{"formula": "tetragonal Cu3AsS4", "sg": "I-42m", "case": "neutral copper vacancy, under Cu-rich growth conditions, 2a site at x = 0, y = 0, z = 0", "xc": "r²SCAN", "unrelaxed formation energy [eV]": 0.77, "change of net moment [μB]": 0.0}
{"formula": "Ti8Mo2Ir", "sg": "C2/m", "case": "neutral Ir vacancy, Ir-rich", "xc": "r²SCAN", "unrelaxed formation energy [eV]": 5.47, "change of net moment [μB]": 0.0}
{"formula": "monoclinic Ca2Si5N8", "sg": "Cc", "case": "neutral calcium vacancy, under Ca-rich growth conditions, 4a site at x = 0.11, y = 0.25, z = 0.7", "xc": "r²SCAN", "unrelaxed formation energy [eV]": 7.87, "change of net moment [μB]": 2}
{"formula": "Na2SrCd2", "sg": "I4/mmm", "case": "neutral Cd vacancy, Cd-rich", "xc": "r²SCAN", "unrelaxed formation energy [eV]": 0.57}
{"formula": "tetragonal LaPdSb2", "sg": "P4/nmm", "case": "neutral lanthanum vacancy, La-rich growth conditions", "xc": "r²SCAN+rVV10", "unrelaxed formation energy [eV]": 4.84, "change of net moment [μB]": 0.0}
{"formula": "tetragonal Y2Au2Pb", "sg": "P42/mnm", "case": "neutral yttrium vacancy, Wyckoff position 4f at (0.16, 0.16, 0), in the Y-rich limit", "xc": "r²SCAN", "unrelaxed formation energy [eV]": 3.03}
{"formula": "hexagonal SrAlGe", "sg": "P-6m2", "case": "neutral strontium vacancy, Sr-rich growth conditions", "xc": "r²SCAN", "unrelaxed formation energy [eV]": 2.68}
{"formula": "hexagonal YMgIn", "sg": "P-62m", "case": "neutral yttrium vacancy, Y-rich growth conditions", "xc": "r²SCAN", "unrelaxed formation energy [eV]": 2.99}
{"formula": "monoclinic BaBi2Mo4O16", "sg": "C2/c", "case": "neutral molybdenum vacancy, 8f (0.0, 0.26, 0.85), under molybdenum-rich growth conditions", "xc": "r²SCAN", "unrelaxed formation energy [eV]": 17.27, "change of net moment [μB]": 2}
{"formula": "tetragonal Fe3Co", "sg": "P4/mmm", "case": "neutral iron vacancy, under Fe-rich growth conditions, 1a site at x = 0, y = 0, z = 0", "xc": "r²SCAN", "unrelaxed formation energy [eV]": 2.43, "change of net moment [μB]": -1.5}
{"formula": "WC-type MoN", "case": "neutral molybdenum vacancy, Mo-rich growth conditions", "xc": "r²SCAN", "unrelaxed formation energy [eV]": -0.47, "change of net moment [μB]": 0.0}
{"formula": "trigonal Hg2ZnS3", "sg": "P3m1", "case": "neutral sulfur vacancy, under S-rich growth conditions, 1a site at x = 0, y = 0, z = 0.25", "xc": "r²SCAN", "unrelaxed formation energy [eV]": 2.00, "change of net moment [μB]": 0.0}